## CaLa2P2 in P4/mbm
r2SCAN+rVV10 results
Drude plasma energy ħΩ_p: 1.77 eV
rms electron group velocity at EF: 3.06 ×10⁵ m/s
ρλ: 50.6 ×10⁻¹⁶ Ω m²
lowest free-carrier plasma energy: 1.69 eV
highest plasma frequency ωp in any direction: 1.81 eV
product of bulk resistivity and mean free path (ρ0λ) along the optimal axis: 46.3 ×10⁻¹⁶ Ω m²

## Sc2MnAg in P4/mmm
DFT (r2SCAN) results
hyperbolic bandwidth: 0.00 eV
⟨ε2^inter⟩ (800–2500 nm): 17

## Eu2ZnSi2O7 in P-421m
DFT (r2SCAN) results
average net Bader charge per Eu atom: 1.64 e
average net Bader charge per Zn atom: 1.35 e
average net Bader charge per Si atom: 3.30 e
average net Bader charge per O atom: -1.61 e

## La4SiBiSe2 in P2/m
r2SCAN+rVV10 results
La-5d N(EF) per eV per La atom: 0.44
La-4f N(EF) per eV per La atom: 0.067
Si-3p N(EF) per eV per Si atom: 0.12
Bi-6s N(EF) per eV per Bi atom: 0.001
Bi-6p N(EF) per eV per Bi atom: 0.085
Se-4p N(EF) per eV per Se atom: 0.047